rev-vdW-DF2//r2SCAN+rVV10 run on amorphous SiO₂ with 4.1 OH/nm², reaction O-H* + Hf(MeCp)2Me2 → O-Hf(MeCp)2Me* + CH4 (Hf(MeCp)2Me2 = dimethylbis(methylcyclopentadienyl)hafnium) at a full inhibitor layer of bis(dimethylamino)dimethylsilane (bound by SiMe2(NMe2)2 + H* → SiC4H12N* + C2H7N; 2.1 per nm²), A = 1.45 nm² per cell (remark: not checked against measurements; one patch of a glass that a learned potential made; the slab has a lower form) finished: transition-state level, with the zero of energy at the separated reactants = 0.89 eV, Ea from the adsorbed state = 1.71 eV, ΔETS = ETS(with inhibitor) − ETS(without inhibitor), best site on each surface = 1.34 eV, adsorbed-product state energy with respect to the isolated reactants = -0.67 eV, reaction energy from the separated reactants to the separated products = -0.81 eV
r2SCAN on HSE06 geometries run on hafnium(IV) silicate (space group I4₁/amd), O-site N, charge 0, spin 1/2, about Cs symmetry, nucleus: N with 1 Si at 1.71 Å and 2 Hf at 2.16 to 2.27 Å, part of the defect and with the most spin (remark: in a test radical the isotropic part was over 25% off the all-electron value) finished: ¹⁴N Fermi contact hyperfine constant = 46.3 MHz, ¹⁴N anisotropic hyperfine constant b (A∥ = a + 2b) = 38.4 MHz